First-principles data

Al(CH3)Cp adsorbed on Al/Rh-terminated RhAl(110) / rev-vdW-DF2 / shortest bond from adsorbate Al to surface Rh 2.52 Å / shortest bond from adsorbate Al to surface Al 2.59 Å / shortest bond from adsorbate C to surface Rh 2.26 Å / shortest bond from adsorbate C to surface Al 2.26 Å / longest Al-C bond length within the adsorbate 2.29 Å / longest C-C bond length within the adsorbate 1.51 Å
AlH(Me-amd)/Rh(111), Me-amd: N,N'-dimethylacetamidinate / rev-vdW-DF2 / shortest bond from adsorbate Al to surface Rh 2.43 Å / shortest bond from adsorbate H to surface Rh 1.62 Å / Al-N bond length within the adsorbate 1.93 Å / longest C-N bond length within the adsorbate 1.45 Å / Al-C bond length within the adsorbate 2.34 Å / C-C bond length within the adsorbate 1.49 Å